Within DFT (PBEsol), Ni3GeSi2 in P21/m (+2% biaxial strain in the (001) plane) is found to have a calculated band gap of 0.00 eV.